First-principles data

r²SCAN shifted to the HSE06 gap + SOC predicts that Rb3BiV2O8 (P-3m1) has a static refractive index n(0) of 1.96, a high-frequency relative permittivity of 3.86, a refractive index at 589 nm of 2.03, an optical birefringence (λ → ∞) of 0.022, a birefringence Δn at 589 nm of 0.013 and a reciprocal dispersive power of 19. r²SCAN+U shifted to the HSE06 gap gives KMg2MoF8 (C2/m) a static refractive index n(0) of 1.45, a high-frequency relative permittivity of 2.10, a refractive index at 589 nm of 1.46, an optical birefringence (λ → ∞) of 0.006, a birefringence Δn at 589 nm of 0.006 and a reciprocal dispersive power of 72. r²SCAN shifted to the HSE06 gap gives LaAcO2(O2) (Cm) a static refractive index n(0) of 1.93, a high-frequency relative permittivity of 3.72, a refractive index at 589 nm of 1.96, an optical birefringence (λ → ∞) of 0.086, a birefringence Δn at 589 nm of 0.093 and a reciprocal dispersive power of 44. r²SCAN shifted to the HSE06 gap + SOC predicts that BiAl(BO3)2 (C2) has a static refractive index n(0) of 1.73, a high-frequency relative permittivity of 3.01, a refractive index at 589 nm of 1.76, an optical birefringence (λ → ∞) of 0.118, a birefringence Δn at 589 nm of 0.128 and a reciprocal dispersive power of 36. r²SCAN shifted to the HSE06 gap gives AgPuS2 (P21/m) a static refractive index n(0) of 2.43, a high-frequency relative permittivity of 5.89, a refractive index at 589 nm of 2.59, an optical birefringence (λ → ∞) of 0.202, a birefringence Δn at 589 nm of 0.310 and a lowest photon energy with direct absorption coefficient α_dir ≥ 1 μm⁻¹ of 2.66 eV. r²SCAN shifted to the HSE06 gap gives SrHfWO6 (P-31c) a static refractive index n(0) of 1.98, a high-frequency relative permittivity of 3.92, a refractive index at 589 nm of 2.03, an optical birefringence (λ → ∞) of 0.100, a birefringence Δn at 589 nm of 0.109 and a reciprocal dispersive power of 30. r²SCAN+rVV10 shifted to the HSE06 gap gives NaTlI2 (R-3m) a static refractive index n(0) of 2.13, a high-frequency relative permittivity of 4.54, a refractive index at 589 nm of 2.24, an optical birefringence (λ → ∞) of 0.072, a birefringence Δn at 589 nm of 0.091 and a reciprocal dispersive power of 14. r²SCAN+rVV10 shifted to the HSE06 gap gives KBaVS4 (P2_1/m) a static refractive index n(0) of 2.31, a high-frequency relative permittivity of 5.36, a refractive index at 589 nm of 2.55, an optical birefringence (λ → ∞) of 0.104, a birefringence Δn at 589 nm of 0.177 and a lowest photon energy with direct absorption coefficient α_dir ≥ 1 μm⁻¹ of 2.70 eV. r²SCAN+rVV10 shifted to the HSE06 gap predicts that BiCuSe2 (Pnma) has a static refractive index n(0) of 3.78, a high-frequency relative permittivity of 14.3, a refractive index at 589 nm of 4.71, an optical birefringence (λ → ∞) of 0.151, a birefringence Δn at 589 nm of 0.617 and a lowest photon energy with direct absorption coefficient α_dir ≥ 1 μm⁻¹ of 1.40 eV. r²SCAN shifted to the HSE06 gap predicts that MgGeF6 (magnesium hexafluorogermanate) (Fm-3m) has a static refractive index n(0) of 1.36, a high-frequency relative permittivity of 1.84, a refractive index at 589 nm of 1.36, a reciprocal dispersive power of 120, a lowest photon energy with direct absorption coefficient α_dir ≥ 1 μm⁻¹ of 9.16 eV and a calculated offset of the absorption onset above the band gap of 0.79 eV. r²SCAN+rVV10 shifted to the HSE06 gap gives C11H9NO4 (P21) a static refractive index n(0) of 1.76, a high-frequency relative permittivity of 3.09, a refractive index at 589 nm of 1.81, an optical birefringence (λ → ∞) of 0.229, a birefringence Δn at 589 nm of 0.256 and a reciprocal dispersive power of 21. r²SCAN+rVV10 shifted to the HSE06 gap gives C15H13ClN4O (P-1) a static refractive index n(0) of 1.79, a high-frequency relative permittivity of 3.19, a refractive index at 589 nm of 1.84, an optical birefringence (λ → ∞) of 0.466, a birefringence Δn at 589 nm of 0.533 and a reciprocal dispersive power of 21. r²SCAN shifted to the HSE06 gap + SOC gives K3Ac2BiO6 (C2/m) a static refractive index n(0) of 2.01, a high-frequency relative permittivity of 4.02, a refractive index at 589 nm of 2.08, an optical birefringence (λ → ∞) of 0.132, a birefringence Δn at 589 nm of 0.151 and a reciprocal dispersive power of 18. r²SCAN shifted to the HSE06 gap gives triclinic CaGe2O5 a static refractive index n(0) of 1.82, a high-frequency relative permittivity of 3.33, a refractive index at 589 nm of 1.85, an optical birefringence (λ → ∞) of 0.043, a birefringence Δn at 589 nm of 0.045 and a reciprocal dispersive power of 50. r²SCAN+rVV10 shifted to the HSE06 gap gives C20H14Cl2N2 (P-1) a static refractive index n(0) of 1.83, a high-frequency relative permittivity of 3.34, a refractive index at 589 nm of 1.88, an optical birefringence (λ → ∞) of 0.154, a birefringence Δn at 589 nm of 0.179 and a reciprocal dispersive power of 20. r²SCAN shifted to the HSE06 gap + SOC predicts that Tl2YBiSe4 (P2/m) has a static refractive index n(0) of 3.53, a high-frequency relative permittivity of 12.5, a refractive index at 589 nm of 4.42, an optical birefringence (λ → ∞) of 0.207, a birefringence Δn at 589 nm of 0.193 and a lowest photon energy with direct absorption coefficient α_dir ≥ 1 μm⁻¹ of 1.02 eV. r²SCAN shifted to the HSE06 gap predicts that Sm3Cu3Sb4 (I-43d) (remark: 4f levels left out) has a static refractive index n(0) of 4.66, a high-frequency relative permittivity of 21.7, a refractive index at 589 nm of 5.10, a lowest photon energy with direct absorption coefficient α_dir ≥ 1 μm⁻¹ of 0.75 eV, a calculated offset of the absorption onset above the band gap of 0.25 eV and a lowest photon energy with direct absorption coefficient α_dir ≥ 10 μm⁻¹ of 1.36 eV. r²SCAN+rVV10 shifted to the HSE06 gap gives C8H13Br2NO4 (P2_1) a static refractive index n(0) of 1.67, a high-frequency relative permittivity of 2.80, a refractive index at 589 nm of 1.70, an optical birefringence (λ → ∞) of 0.119, a birefringence Δn at 589 nm of 0.129 and a reciprocal dispersive power of 45. r²SCAN shifted to the HSE06 gap gives thorite (thorium(IV) silicate) a static refractive index n(0) of 1.81, a high-frequency relative permittivity of 3.26, a refractive index at 589 nm of 1.83, an optical birefringence (λ → ∞) of 0.052, a birefringence Δn at 589 nm of 0.054 and a reciprocal dispersive power of 60. As measured, it has a refractive index of 1.8 (thorite, at 589 nm). r²SCAN+U shifted to the HSE06 gap gives MnFeSbO6 (P4_2nm) a static refractive index n(0) of 2.34, a high-frequency relative permittivity of 5.49, a refractive index at 589 nm of 2.48, an optical birefringence (λ → ∞) of 0.155, a birefringence Δn at 589 nm of 0.171 and a reciprocal dispersive power of 11. r²SCAN shifted to the HSE06 gap predicts that Cs4CdZnSn2 (C2/m) has a static refractive index n(0) of 3.07, a high-frequency relative permittivity of 9.45, a refractive index at 589 nm of 3.38, an optical birefringence (λ → ∞) of 0.648, a birefringence Δn at 589 nm of 1.017 and a lowest photon energy with direct absorption coefficient α_dir ≥ 1 μm⁻¹ of 0.94 eV. r²SCAN+rVV10 shifted to the HSE06 gap gives C8H14N2O7S2 (P2/c) a static refractive index n(0) of 1.68, a high-frequency relative permittivity of 2.83, a refractive index at 589 nm of 1.71, an optical birefringence (λ → ∞) of 0.132, a birefringence Δn at 589 nm of 0.141 and a reciprocal dispersive power of 31. r²SCAN shifted to the HSE06 gap predicts that argyrodite Li6O(PO4)Cl has a static refractive index n(0) of 1.61, a high-frequency relative permittivity of 2.58, a refractive index at 589 nm of 1.62, a reciprocal dispersive power of 63, a lowest photon energy with direct absorption coefficient α_dir ≥ 1 μm⁻¹ of 7.30 eV and a calculated offset of the absorption onset above the band gap of 0.01 eV. r²SCAN shifted to the HSE06 gap gives Ce2SbON (I-4m2) a static refractive index n(0) of 5.74, a high-frequency relative permittivity of 33.0, a refractive index at 589 nm of 2.21, an optical birefringence (λ → ∞) of 1.086, a birefringence Δn at 589 nm of 0.470 and a lowest photon energy with direct absorption coefficient α_dir ≥ 1 μm⁻¹ of 0.34 eV. r²SCAN+rVV10 shifted to the HSE06 gap predicts that C4H12B10O4 (P-1) has a static refractive index n(0) of 1.72, a high-frequency relative permittivity of 2.95, a refractive index at 589 nm of 1.74, an optical birefringence (λ → ∞) of 0.099, a birefringence Δn at 589 nm of 0.104 and a reciprocal dispersive power of 50. r²SCAN shifted to the HSE06 gap predicts that Ca2ZnO3 (Immm) has a static refractive index n(0) of 1.92, a high-frequency relative permittivity of 3.68, a refractive index at 589 nm of 1.95, an optical birefringence (λ → ∞) of 0.024, a birefringence Δn at 589 nm of 0.026 and a reciprocal dispersive power of 36. r²SCAN+rVV10 shifted to the HSE06 gap gives K4Tm3ScSe8 (R-3m) a static refractive index n(0) of 2.31, a high-frequency relative permittivity of 5.32, a refractive index at 589 nm of 2.46, an optical birefringence (λ → ∞) of 0.132, a birefringence Δn at 589 nm of 0.189 and a lowest photon energy with direct absorption coefficient α_dir ≥ 1 μm⁻¹ of 3.02 eV. r²SCAN shifted to the HSE06 gap predicts that NaGaMo2O8 (C2/c) has a static refractive index n(0) of 1.92, a high-frequency relative permittivity of 3.68, a refractive index at 589 nm of 1.96, an optical birefringence (λ → ∞) of 0.034, a birefringence Δn at 589 nm of 0.036 and a reciprocal dispersive power of 30. r²SCAN+U shifted to the HSE06 gap predicts that TiV2MoO6 (R3) has a static refractive index n(0) of 2.64, a high-frequency relative permittivity of 6.97, a refractive index at 589 nm of 2.30, an optical birefringence (λ → ∞) of 0.032, a birefringence Δn at 589 nm of 1.487 and a lowest photon energy with direct absorption coefficient α_dir ≥ 1 μm⁻¹ of 1.86 eV. r²SCAN shifted to the HSE06 gap predicts that Rb2Pt3US6 (Fmmm) has a static refractive index n(0) of 2.42, a high-frequency relative permittivity of 5.85, a refractive index at 589 nm of 2.63, an optical birefringence (λ → ∞) of 0.244, a birefringence Δn at 589 nm of 0.422 and a lowest photon energy with direct absorption coefficient α_dir ≥ 1 μm⁻¹ of 2.20 eV. r²SCAN shifted to the HSE06 gap gives La3SbO3 (C2/m) a static refractive index n(0) of 2.81, a high-frequency relative permittivity of 7.90, a refractive index at 589 nm of 2.86, an optical birefringence (λ → ∞) of 0.407, a birefringence Δn at 589 nm of 1.182 and a lowest photon energy with direct absorption coefficient α_dir ≥ 1 μm⁻¹ of 1.48 eV. r²SCAN shifted to the HSE06 gap predicts that BaSr4O5 (C2/m) has a static refractive index n(0) of 1.85, a high-frequency relative permittivity of 3.42, a refractive index at 589 nm of 1.88, an optical birefringence (λ → ∞) of 0.002, a birefringence Δn at 589 nm of 0.002 and a reciprocal dispersive power of 34.